We ran rev-vdW-DF2 on the band of the bend of OH bonded to Si (the higher in wavenumber of 2 such; one mode per cell) at the reacting site after the step O-H* + HfCp2Cl2 → O-Hf(C5H5)2Cl* + HCl on α-cristobalite SiO2(101) with a single-silanol density of 4.9 nm⁻² (1.6 nm² supercell) (remark: such values missed their lab check in r2SCAN+rVV10; the product may have lower forms) and found that its harmonic wavenumber is 1003 cm-1.

When As_N-As_N in wurtzite gallium mononitride (charge +1, spin 1/2, about Cs symmetry, nucleus: Ga with 3 N at 1.92 to 1.93 Å and 1 As at 2.28 Å, 2.28 Å from the atom with the most spin, mean of 2 alike) is calculated with PBEsol on HSE06 geometries (remark: the isotropic part lacks core polarization), the isotropic ⁶⁹Ga hyperfine coupling a is -18.9 MHz and the axial ⁶⁹Ga hyperfine coupling b (A∥ = a + 2b) is -1.01 MHz.

We ran ωB97M-V//ωB97X-D3(BJ) on the protonolysis reaction SiCl(CH3)2(OCH3)(g) + CH3OH(g) → SiCl(CH3)(OCH3)2(g) + CH4(g) (remark: this method missed its lab check on activation energies) and found that its activation enthalpy at 298 K (from separated reactants, singlet path) is 152.0 kJ/mol.

When the gas-phase addition MoO2Br2 + HBr → MoO(OH)Br3 is calculated with PW6B95-D3(BJ)//ωB97X-D3(BJ) (remark: not checked against measurements), the reaction enthalpy at 298 K is -0.7 kJ/mol.

When the elementary step CH3OH* ⟶ CH3O* + H* on a Ru(0001) surface precovered with 2,4-dimethylpentadienyl (C7H11) at 1.3 nm⁻² (1.59 nm² cell, dmpd: 2,4-dimethylpentadienyl) is calculated with RPBE//rev-vdW-DF2 (remark: not checked against measurements), the reaction energy (each species adsorbed separately) is -0.42 eV.

When a Ta_i center in β-trisilicon tetranitride (total magnetization (μB): 2 for q = +1, 1 for q = 0) is calculated with r2SCAN + one-dimensional multiphonon theory with HSE06 coupling (remark: other routes probably dominate; such values missed their lab check badly, and real capture can be far faster), the direct multiphonon capture cross-section at 300 K (electron capture at charge +1) is 3.7e-23 cm².

When a free-standing [2-1-10] nanowire (d = 0.98 nm) of Al3Pt2 (P-3m1, no. 164) (periodic Al12Pt8 cell of 20 atoms, current parallel to the wire at 300 K, weighted by atomic-sphere projections) is calculated with r2SCAN meta-GGA (remark: partly reconstructed from the ideal cut), the share of the ballistic conductance (on the undercoordinated atoms) is 80.0 %.

When an N atom (bonded to H and 2 C, and to Cu of the surface) of intact adsorbed HNEtMe on bare (111)-oriented copper surface (1.14 nm⁻² coverage) is calculated with r2SCAN ΔSCF on r2SCAN+rVV10 geometries (remark: its lab check passed, but had no case like this), the core-level N 1s binding energy (from the Fermi level, calibrated to one measured line) is 399.66 eV.

When the recoil ejection of Br from the surface of reconstructed clean monoclinic HfO2(001) in which each replaced O then gave way to 2 Br, at 0.9 per nm² (outward normal impulse on the bromine atom, bound to the surface via 3 hafnium neighbors and recessed 0.69 Å from the highest atom, 1.06 nm² simulation cell at 0 K) is calculated with r2SCAN meta-GGA, the mean length of its Br-Hf bonds to the surface (before the kick) is 3.05 Å, the Bader charge of the kicked Br (before the kick) is -0.65 e and the mean Bader charge of the Hf bonded to it (before the kick) is 2.52 e.

We ran r2SCAN meta-GGA on ZnO (P63mc) with B on 1.39% of the Zn sites (5.9×10²⁰ cm⁻³) (periodic array of neutral dopants, at the undoped r2SCAN lattice, no spin-orbit coupling) (remark: the same calculation in HSE06 missed its lab check) and found that its computed change in the band gap (undoped host with as many electrons in jellium) is -0.012 eV, its rise of the absorption edge (undoped host with as many electrons in jellium) is 0.947 eV, its optical effective mass (undoped host with as many electrons in jellium) is 0.395 m_e and its unscreened plasma energy (undoped host with as many electrons in jellium) is 1.43 eV.

When V_Si-P_Si in zirconium(IV) silicate (ZrSiO4) (I41/amd, no. 141) (charge 0, spin 1/2, about Cs symmetry, nucleus: P with 4 O at 1.53 to 1.55 Å, part of the defect, 3.4 Å from the atom with the most spin) is calculated with HSE06 hybrid DFT (remark: the isotropic part lacks core polarization), the isotropic ³¹P hyperfine coupling a is -0.08 MHz and the axial ³¹P hyperfine coupling b (A∥ = a + 2b) is 0.75 MHz.

When the gas-phase dissociation MnCp(CO)2(PF3)⁺ → MnCp(CO)2 + PF3⁺ is calculated with ωB97M-V//ωB97X-D3(BJ) (remark: not checked against measurements; the double hybrid and the other functionals disagree; a ground state's spin is unsure), the dissociation energy at 0 K is 5.81 eV.

We ran RPBE//rev-vdW-DF2 on the reaction Ta(CH3OH)N* → TaN* + CH3OH* on N-terminated ε-TaN(10-11) and found that its activation barrier from the adsorbed reactant is 0.88 eV.

We ran ωB97X-D3(BJ) on gaseous NbF3I2 and found that its dipole moment is 1.31 D.

We ran r2SCAN meta-GGA on an O atom (bonded to 2 In and 1 Ga; 3.02 Å from the defect) at an O vacancy holding two H (charge +2; as one H on metal and a hydroxyl; the missing O was bonded to 3 In and 1 Zn; nearest metals In at 2.1 Å, In at 2.3 Å, Zn at 2.3 Å, In at 2.6 Å and Ga at 3.3 Å) in non-crystalline In–Ga–Zn oxide with [In]:[Ga]:[Zn] = 4:1:1 (remark: not checked against measurements; a learned potential made the glass; without the cell's charged background, about 0.2 eV higher per unit of positive charge; with the core hole its sign may differ) and found that its initial-state O 1s binding-energy shift (relative to its element's mean in the defect-free film) is -0.15 eV and its initial-state O 1s binding-energy shift (relative to the same atom without the defect) is 0.09 eV.

When a freestanding 1.13 nm (110) film of cobalt disilicide (CoSi2) (Fm-3m, no. 225) (6 atomic layers thick, top surface covered by an ordered hydrogen overlayer at 5 atoms nm⁻²) is calculated with PBEsol on rescaled r2SCAN geometries (remark: this method missed its lab check on elements' work functions), the work function (mean of the top and bottom faces) is 4.91 eV.

We ran PBEsol on r2SCAN geometries on Ta_i diffusion in tungsten monocarbide (WC) (P-6m2, no. 187) (remark: not checked against measurements) and found that its energy of the true interstitial above the lowest form, where it takes a host atom's site is 0.83 eV.

When V_N-S_N in wurtzite aluminium nitride (charge -1, spin 1/2, about C1 symmetry, nucleus: Al with 4 N at 1.86 to 1.90 Å, 6.07 Å from the atom with the most spin) is calculated with PBEsol on HSE06 geometries (remark: the isotropic part lacks core polarization), the isotropic ²⁷Al hyperfine coupling a is 26.7 MHz and the axial ²⁷Al hyperfine coupling b (A∥ = a + 2b) is 1.66 MHz.

When Al(C2H5)Cl2 on θ-CuAl2(101), Al/Cu termination is calculated with r2SCAN+rVV10//rev-vdW-DF2 (remark: the same calculation in rev-vdW-DF2 missed its lab check on binding energies), the harmonic free energy of adsorption at 10 Pa (200 °C) is -0.39 eV, the harmonic free energy of adsorption at 10 Pa (300 °C) is -0.13 eV and the harmonic free energy of adsorption at 10 Pa (400 °C) is 0.13 eV.

When Cl_C-Be_Si in 4H-carborundum (4H polytype, charge -1, on the Si site with 4 C at 1.88 to 1.89 Å and the C site with 4 Si at 1.88 to 1.90 Å, atom: Be with 3 C at 1.81 Å and 1 Cl at 2.22 Å, part of the defect) is calculated with r2SCAN ΔSCF (remark: such values missed their lab check, which had only other elements; functionals differ on Be's initial-state shifts), the initial-state part of the Be 1s shift (relative to Be on Si's site at charge -2) is 0.92 eV and the final-state (screening) part of the Be 1s shift (relative to Be on Si's site at charge -2) is 0.25 eV.

We ran PBEsol on HSE06 geometries on a Ga dangling bond (backed by three N) with Ge in place of the Ga (charge +1; spin moment 1 μB; 0.9 Å into the GaN from the interface at the Ga face (0001) of GaN; nearest its centre are Ge at 0.0 Å, N at 1.9 Å and N at 1.9 Å) in a stack of Al2SiO5-covered GaN(0001) (remark: atoms' shifts narrowly missed their lab check; one small model of the interface) and found that its initial-state N 1s binding-energy shift caused by the defect (one atom 1.9 Å from the defect's centre, the 3rd highest in value of 3 sorts there) is 0.88 eV, its initial-state N 1s binding-energy shift caused by the defect (one atom 1.9 Å from the defect's centre, the 2nd highest in value of 3 sorts there) is 1.03 eV, its initial-state N 1s binding-energy shift caused by the defect (one atom 1.9 Å from the defect's centre, the highest in value of 3 sorts there) is 1.15 eV, its initial-state O 1s binding-energy shift caused by the defect (one atom 3.1 Å from the defect's centre) is 0.67 eV, its initial-state Ga 2p binding-energy shift caused by the defect (mean over 5 atoms 3.2 Å from the defect's centre, the lower in value of 2 sorts there) is 0.51 eV and its initial-state Ga 2p binding-energy shift caused by the defect (mean over 2 atoms 3.2 Å from the defect's centre, the higher in value of 2 sorts there) is 0.58 eV.

When vacancy-mediated migration of tantalum in zirconium(IV) carbide (ZrC) (Fm-3m, no. 225) (on the Zr sublattice, in a pair with one Zr vacancy) is calculated with PBEsol on r2SCAN geometries (remark: not checked against measurements), the solute-vacancy binding energy (positive if they attract) is 0.15 eV.

When C on O's site with added F near the interface of amorphous HfO2 on amorphous InGaZnO4 (0.9 Å into the amorphous InGaZnO4 from interface 1) is calculated with r2SCAN meta-GGA (remark: one site in one model; one charge is only metastable; includes a wider rearrangement of the stack; the same calculation in HSE06 missed its lab check), the transition level above valence band of amorphous InGaZnO4 (+1/0) is 3.52 eV, the transition level above valence band of amorphous InGaZnO4 (+1/-1) is 3.03 eV and the transition level above valence band of amorphous InGaZnO4 (0/-1) is 2.54 eV.

We ran LAK on r2SCAN geometries on an In atom (bonded to 5 O and 1 H; to 6 O without the defect; 1.90 Å from the defect) at an O vacancy with one H 3.8 Å away (charge -1; as H on metal; the missing O was bonded to 3 In and 1 Zn; the metals nearest to the vacant site are Zn at 1.8 Å, In at 1.8 Å, In at 2.2 Å, Zn at 2.9 Å and In at 3.2 Å) in amorphous In-Zn-O with In:Zn = 2:1 (remark: such values missed their lab check, which had only other elements; a learned potential made the glass; it may ionize in a larger cell; metals trap two of the electrons, and in HSE06 such forms are almost never as stable as charge +1) and found that its quadrupole coupling C_Q of ¹¹⁵In is 123 MHz.

We ran LC-ωPBE-D3(BJ)/SMD//B3LYP-D4 on the aqueous cleavage of the Si-C bond of SiF3-CH2SiH3 (a cluster model of SiC or SiCO) by H3PO4 (3 further explicit waters, etchant at 1 mol/L, an alternative to the lowest path found, associative path) (remark: this method missed its lab check) and found that its Gibbs energy barrier at 25 °C (largest rise from the reactants or any minimum reached first) is 152.5 kJ/mol.

We ran r2SCAN+rVV10 on one Ne atom in Zr2Al2O7 with an amorphous structure (static geometry at the minimum-energy site of one simulation cell, centre 2.04 Å from the closest atom of the guest-free glass, closest contact Ne···O = 2.46 Å) (remark: a learned potential made the glass; bonds of the glass change) and found that its harmonic wavenumber of the guest with the glass held still (highest mode) is 270 cm-1, its harmonic wavenumber of the guest with the glass held still (2nd highest mode) is 190 cm-1 and its harmonic wavenumber of the guest with the glass held still (3rd highest mode) is 150 cm-1.

When a single interstitial Co atom in a-Ta3N5 (charge +3, Fermi level at the gap centre, ⟨lowest-energy site⟩ averaged over the simulation cells) is calculated with DD-PBE0 on r2SCAN geometries (remark: not checked against measurements; a learned potential made the glass; an electronic state is unsure; the glass settled further in some cells), the solution energy (against a free Co atom) is -5.07 eV.

When a free-standing (110) film of 6 cation layers cut from tetragonal (P42/nmc) Hf0.5Zr0.5O2 (indexed on a 3.6 × 3.6 × 5.2 Å cell, Hf and Zr in alternate planes, with 2 × (O added as a peroxide) on each face per 26 Å² cell) is calculated with HSE06 on r2SCAN+rVV10 geometries (remark: not checked against measurements; it may have no barrier to the lower form; only metastable; the k-mesh can miss a band edge), the ionisation energy (mean of both faces) is 8.00 eV and the electron affinity (mean of both faces) is 3.31 eV.

We ran r2SCAN-D4//ωB97X-D3(BJ) on the vapor-phase ligand metathesis of Hf(CH3)2I2 with Al(CH3)3 giving Hf(CH3)3I and Al(CH3)2I (remark: not checked against measurements) and found that its reaction enthalpy at 298 K is 29.9 kJ/mol.

We ran CCSD(T)//ωB97X-D3(BJ) on gas-phase silyl group transfer between VOCl3 and SiH2Cl2 producing VO(SiHCl2)Cl2 and HCl (remark: not checked against measurements; a species has a lower, rearranged form) and found that its reaction enthalpy at 298 K is 97.0 kJ/mol.

When non-crystalline In–Ga–Zn oxide with [In]:[Ga]:[Zn] = 1:3:2 (in the absence of defects) is calculated with r2SCAN with semicore states (remark: such values missed their lab check; a learned potential made the glass), the mean size of the quadrupole coupling C_Q of ⁶⁷Zn (highest of 8 quenched samples) is 24.4 MHz, the scatter (1σ) of the mean size of the quadrupole coupling C_Q of ⁶⁷Zn (over 8 quenched samples) is 1.2 MHz, the mean size of the quadrupole coupling C_Q of ⁷¹Ga (mean over 8 quenched samples) is 17.5 MHz, the mean size of the quadrupole coupling C_Q of ⁷¹Ga (lowest of 8 quenched samples) is 15.6 MHz, the mean size of the quadrupole coupling C_Q of ⁷¹Ga (highest of 8 quenched samples) is 19.6 MHz and the scatter (1σ) of the mean size of the quadrupole coupling C_Q of ⁷¹Ga (over 8 quenched samples) is 1.2 MHz.

We ran ωB97M-V/SMD//B3LYP-D4 on SiH(SiH3)F-SiH3 + H2O2 + F⁻ in water, oxidation at the Si-Si bond (cluster model of silicon) (3 additional explicit water molecules, 1 M preassociated etchant, stepwise oxidation) (remark: this method missed its lab check; the change with temperature is unreliable) and found that its Gibbs energy barrier at 80 °C (largest rise from the reactants or any minimum reached first, even off the path) is 58.7 kJ/mol and its log10 of the Eyring rate per bond in s⁻¹ (80 °C, 1 mol/L of preassociated etchant) is 4.2.